Simulation summary

adsorbate-free Mo (110) facet, C atom (bonded to 3 H and C) of intact adsorbed EtOH, surface concentration Γ = 0.89 nm⁻² by RPBE ΔSCF on r2SCAN+rVV10 geometries (remark: not checked against measurements) => core-level C 1s binding-energy shift (relative to C bonded to 3 H and C in gaseous EtOH, after adding the adsorbate-free surface's work function) -0.62 eV
a-Al2O3 with OH coverage of 7.2 nm⁻², C atom (bonded to 3 H and B; C-B 1.61 Å) of intact adsorbed BMe3, surface concentration Γ = 0.90 nm⁻² by r2SCAN ΔSCF on r2SCAN+rVV10 geometries (remark: not checked against measurements; one small patch, and a learned potential made the glass; the surface is metastable, as it has a lower form) => core-level C 1s binding-energy shift (relative to C bonded to 3 H and B in gaseous BMe3) -1.78 eV, initial-state part of the C 1s shift (relative to C bonded to 3 H and B in gaseous BMe3) -0.94 eV, final-state (screening) part of the C 1s shift (relative to C bonded to 3 H and B in gaseous BMe3) -0.84 eV
amorphous SiO2 with 4.1 OH per nm², C atom (in a molecule with no bond to the surface; bonded to 3 H and C) of intact adsorbed MeCHO, coverage 0.69 per nm² by r2SCAN ΔSCF on r2SCAN+rVV10 geometries (remark: not checked against measurements; one small patch, and a learned potential made the glass; the surface is metastable, as it has a lower form; at best metastable, as a reacted form is lower) => core-level C 1s binding-energy shift (relative to C bonded to 3 H and C in gaseous MeCHO) -0.15 eV, initial-state part of the C 1s shift (relative to C bonded to 3 H and C in gaseous MeCHO) 0.68 eV, final-state (screening) part of the C 1s shift (relative to C bonded to 3 H and C in gaseous MeCHO) -0.83 eV
adsorbate-free Ru (0001) facet, C atom (in C14H16Ru; bonded to 3 C and Ru; one of 2 alike) of reacted Ru(EtCp)2 (split into C14H16Ru (on Ru) and 2 × H (on Ru)), surface concentration Γ = 0.99 nm⁻² by r2SCAN ΔSCF on r2SCAN+rVV10 geometries (remark: not checked against measurements; other products may be lower; the hole is probably overscreened in this small cell) => core-level C 1s binding-energy shift (relative to C bonded to 3 C and Ru in gaseous Ru(EtCp)2, after adding the adsorbate-free surface's work function) 0.15 eV, final-state (screening) part of the C 1s shift (relative to C bonded to 3 C and Ru in gaseous Ru(EtCp)2, after adding the adsorbate-free surface's work function) -1.81 eV
bare (001) surface of C54-TiSi2, C atom (bonded to H and 2 O, and to Si of the surface) of intact adsorbed HCOOH, surface concentration Γ = 0.64 nm⁻² by PBEsol ΔSCF on r2SCAN+rVV10 geometries (remark: not checked against measurements; the thin slab distorts; the surface is metastable, as it has a lower form) => work-function-corrected C 1s binding-energy shift (φ of the adsorbate-free surface added) relative to C coordinated by H and 2 O in the free HCOOH molecule -4.58 eV
clean TiN(100) surface, C atom (bonded to 3 H and C; one of 2 alike) of intact adsorbed acetone, surface concentration Γ = 0.86 nm⁻² by RPBE ΔSCF on r2SCAN+rVV10 geometries (remark: not checked against measurements; the hole is probably overscreened in this small cell) => core-level C 1s binding-energy shift (relative to C bonded to 3 H and C in gaseous acetone, after adding the adsorbate-free surface's work function) -3.54 eV
adsorbate-free W (110) facet, C atom (bonded to 2 H and C, and to 3 W of the surface) of intact adsorbed (2,4-dimethylpentadienyl)(ethylcyclopentadienyl)ruthenium, surface concentration Γ = 0.88 nm⁻² by RPBE ΔSCF on r2SCAN+rVV10 geometries (remark: not checked against measurements; partly dissociated, with a bond stretched by over 18%) => core-level C 1s binding-energy shift (relative to C bonded to 2 H, C and Ru in gaseous Ru(EtCp)(dmpd), after adding the adsorbate-free surface's work function) 0.47 eV
hydroxylated anatase TiO2(001) surface (4.7 terminal OH/nm²), C atom (in C6H6N; bonded to H and 2 C; one of 5 alike) of the adsorbed product of the step OH* + aniline → NHPh* + H2O, surface concentration Γ = 0.78 nm⁻² by r2SCAN ΔSCF on r2SCAN+rVV10 geometries (remark: not checked against measurements; the real surface's full reconstruction is left out; the product may have lower forms) => core-level C 1s binding-energy shift (relative to C bonded to H and 2 C in gaseous aniline, 1.39 and 1.40 Å from its heavy neighbours) -0.61 eV, initial-state part of the C 1s shift (relative to C bonded to H and 2 C in gaseous aniline, 1.39 and 1.40 Å from its heavy neighbours) 0.78 eV, final-state (screening) part of the C 1s shift (relative to C bonded to H and 2 C in gaseous aniline, 1.39 and 1.40 Å from its heavy neighbours) -1.39 eV